formula	system	functional	remark	result
bare h-La₂O₃(0001) slab	reaction La(hfac)2* + Hhfac(g) → La(hfac)3* + H* (on O) at a top La atom (originally bonded to 6 O), 1.20 nm² cell	ωB97M-V//r²SCAN+rVV10	not checked against measurements; a state may be metastable; crowded by its periodic images	reaction energy of ligand uptake -2.38 eV
one Pt atom on unsupported perfect graphene	where it lands	r²SCAN+rVV10	-	q_Bader(Pt) 0.02 e; Hirshfeld moment on Pt 0.00 Bohr magnetons; N↑ − N↓ 0 Bohr magnetons; closest Pt–C distance 2.07 Å
AuCu3-type MgPd₃	r2SCAN structure	LAK	-	resistivity–mean free path product, constant-λ approximation 8.62 ×10⁻¹⁶ Ω m²
β-Si₃N₄(0001) with 6.0 OH/nm² and 6.0 NH/nm²	dichlorobis(cyclopentadienyl)hafnium adsorbed, 1.50 nm² cell	transition-state theory on HSE06-D3(BJ)//r²SCAN+rVV10	not checked against measurements; the slab has a lower form	Arrhenius activation energy of molecular desorption at 250 °C 0.77 eV; log10 of the rate coefficient for molecular desorption in s⁻¹ at 150 °C 8.5; log10 of the rate coefficient for molecular desorption in s⁻¹ at 250 °C 10.3; log10 of the rate coefficient for molecular desorption in s⁻¹ at 350 °C 11.5; log10 of the rate coefficient for molecular desorption in s⁻¹ at 450 °C 12.3
Sb_Te defect in a free-standing 2H-MoTe₂ monolayer	-	r²SCAN+rVV10	such values missed their lab check	(1+/0) level relative to the valence band maximum -0.19 eV; (1+/0) level's depth below the conduction band minimum 1.36 eV; ε(+1/0) − E_vac -5.26 eV; (0/1-) level relative to the valence band maximum 0.39 eV; (0/1-) level's depth below the conduction band minimum 0.79 eV; ε(0/-1) − E_vac -4.69 eV
near-interface oxygen vacancy in a-SiO₂/a-InGaZnO₄	0.7 Å into the amorphous InGaZnO4 from interface 2, total charge +1, reaction: H in the O vacancy → the vacancy + H on a nearby anion	HISS	one path at one site in one model; the products have a lower arrangement; not checked against measurements	Ea,rev 1.04 eV
low-density a-InGaZnO₄ model with ρ = 5.53 g·cm⁻³	O atom (bonded to 1 In, 1 Ga and 2 Zn; 2.92 Å from the defect) at an O vacancy holding one H (charge -1; as H on metal; the missing O was bonded to 3 In and 1 Zn; nearest metals In at 1.7 Å, Zn at 2.0 Å, In at 2.5 Å, In at 2.7 Å and In at 2.8 Å)	r²SCAN	not checked against measurements; a learned potential made the glass; it may ionize in a larger cell; metals trap two of the electrons, and in HSE06 such forms are almost never as stable as charge +1; without the cell's charged background, about 0.2 eV higher per unit of positive charge; with the core hole its sign may differ	initial-state oxygen 1s core-electron binding energy minus its mean value in the film without defects 0.04 eV; O 1s binding energy shift in the initial-state approximation, relative to the same atom without the defect 0.03 eV
wet-etch step in which aqueous F⁻ breaks the Si-H bond on silicon (modeled as the cluster Si(SiH₃)(OH)₂-H)	3 further explicit waters, etchant at 1 mol/L, associative path	ωB97M-V/SMD//B3LYP-D4	this method missed its lab check	E_elec(RC) rel. to isolated reactants -59.0 kJ/mol; ΔE_elec of TS1 (Si-F formation) vs. separated reactants -38.7 kJ/mol; Eel(INT1, adduct) − Eel(separated reactants) -46.3 kJ/mol; electronic energy of the silicon–hydrogen bond cleavage transition state (TS2) referenced to the infinitely separated reactants -2.7 kJ/mol; E_elec rel. to isolated reactants (2nd intermediate, bond broken, new group on centre) -2.4 kJ/mol; electronic energy of the third transition state (hydrogen transfer) with respect to the separated reactants 8.0 kJ/mol
reaction TaH3Cp2* + H* → TaH3(Cp)* + CpH* on Si-terminated TaSi2(10-12)	-	RPBE//rev-vdW-DF2	a lower path, on which other bonds change too, may exist; only an estimate, as no saddle converged; further bonds break past the saddle	barrier height from the separately adsorbed reactants 2.01 eV
wurtzite GaN co-doped with Mg on 8.33% of cation sites and O on 8.33% of anion sites	stress-free, one quasi-random Ga44Mg4N44O4 cell, lowest unconstrained path found for polarization reversal in 48 formula units	r²SCAN+rVV10	not checked against measurements	switching barrier Eb 108.4 meV per formula unit
low-density amorphous SiO₂	one CO molecule, at one cell's lowest site, centred 3.05 Å from the nearest atom of the undisturbed glass, closest contact C to O 2.93 Å, at rest	r²SCAN+rVV10	the glass is a bond-switching model	q_Bader(molecule) 0.00 e; molecular bond distance d_mol 1.136 Å; maximum atomic displacement of the glass 0.07 Å; strain energy stored in the glass 0.01 eV
antipolar orthorhombic (Pbca) HfO2 with Al on 12.5% of the cation sites and compensating vacancies on 3.12% of the O sites, with the dopants filling adjacent cation planes in turn, normal to the polar phase's c axis	stress-free, Hf28Al4O62 cell	r²SCAN+rVV10	not checked against measurements	min(apc, bpc, cpc) 4.959 Å; length of the middle pseudocubic axis 5.002 Å; largest pseudocubic lattice parameter 5.170 Å
Mo-O bond-breaking step in wet etching of MoO₃ (modeled by the MoO₂(OH)-OMoO₂OH cluster) by liquid water	3 further explicit waters, in pure water, hydrolysis	r²SCAN-D4/SMD//B3LYP-D4	this method missed its lab check; the change with temperature is unreliable; rough, as its top isn't a saddle; the metal has fewer neighbors than in many solids, so may react far more easily than its film; the metal may hold too few waters; ωB97M-V's barriers on metals are below measured ones; forms with a further bridge, which can be much lower, were left out	log10 of the pseudo-first-order Eyring rate constant per bond in s⁻¹ at 80 °C in pure water 9.7; log10 of the pseudo-first-order Eyring rate constant per bond in s⁻¹ at 160 °C in pure water 9.2
B3 AlP	point defect Na(Al), charge -2, no free-carrier scattering, 1e20 defects/cm³	r²SCAN + T-matrix and Boltzmann transport	this method missed its lab check on dopants that give free carriers; the defect's scattering is probably a little low	lattice thermal conductivity reduction at 300 K 56 %; excess thermal resistivity at 300 K 12 m K/kW
initially bare wurtzite ZnO(10-10) after substituting 2 Br for each of 6.0 O per nm²	1.34 nm² cell	r²SCAN+rVV10	-	⟨q_Bader⟩ before modification, lifted surface Zn bonded to 3 added Br 1.24 e; mean Bader charge on the modified surface, lifted Zn bonded to 3 added Br 1.11 e
Si–N scission reaction between F⁻ and a water-solvated silicon nitride cluster (Si(NH₂)₂F-NHSiH₃)	2 further explicit waters, etchant at 1 mol/L, an alternative to the lowest path found, associative path	DLPNO-CCSD(T)/CBS//B3LYP-D4 plus ωB97M-V/SMD solvation	this method missed its lab check; ωB97M-V's Si-N barriers are far below those from measured etch rates	free energy of activation ΔG_act (25 °C, max. rise from reactants or any prior minimum) 81.8 kJ/mol